tetragonal Heusler Rh$_{2}$FeSn was studied in r²SCAN+rVV10, where its cohesive energy equals 5.41 eV per atom. Within r2SCAN, orthorhombic Ba2SiO4 (Pnma) is found to have a cohesive energy of 6.12 eV per atom. Within r²SCAN+rVV10, CrSb2 (Pnnm) is found to have a cohesive energy of 3.20 eV per atom. Within r²SCAN+rVV10, rhombohedral potassium iodate (R3m) is found to have a cohesive energy of 3.23 eV per atom. In experiments on ZnF2 (P42/mnm), the cohesive energy is 3.63 eV per atom (heats of formation). rutile zinc fluoride was studied in r2SCAN, where its cohesive energy equals 3.67 eV per atom. Within r²SCAN+rVV10, EuTiO3 (Pm-3m) is found to have a cohesive energy of 6.70 eV per atom. filled skutterudite LaFe$_{4}$Sb$_{12}$ was studied in r2SCAN, where its cohesive energy equals 3.26 eV per atom. Measurements on ZrNi (Cmcm) find a cohesive energy of 5.88 eV per atom (B33 (CrB type)). Within RPA, B33 ZrNi (Cmcm) (structure from r2SCAN relaxation) is found to have a cohesive energy of 5.54 eV per atom. alpha-KHF2 (I4/mcm) was studied in r²SCAN+rVV10, where its cohesive energy equals 3.72 eV per atom. Within r²SCAN+rVV10, delta-aluminum oxyhydroxide (Pmn2$_{1}$) is found to have a cohesive energy of 5.47 eV per atom. Within r2SCAN, potassium lead chloride (P2$_{1}$/c) (remark: it relaxed far from the starting structure) is found to have a cohesive energy of 3.23 eV per atom. Experiment gives Au (Fm-3m) a cohesive energy of 3.81 eV per atom (0 K). Au (Fm-3m) was studied in r²SCAN+rVV10, where its cohesive energy equals 3.81 eV per atom. When GaN (P63mc) is measured, the cohesive energy is 4.56 eV per atom. wurtzite gallium nitride (P6$_{3}$mc) was studied in r²SCAN+rVV10, where its cohesive energy equals 4.63 eV per atom. Heusler Co$_{2}$TiAl (Fm$\bar{3}$m) was studied in r²SCAN+rVV10, where its cohesive energy equals 5.26 eV per atom. Within r²SCAN+rVV10, monoclinic indium niobate is found to have a cohesive energy of 6.03 eV per atom. Experiment gives Be (P63/mmc) a cohesive energy of 76.6 kcal/mol (298 K). beryllium (P6$_{3}$/mmc) was studied in r²SCAN+rVV10, where its cohesive energy equals 3.89 eV per atom.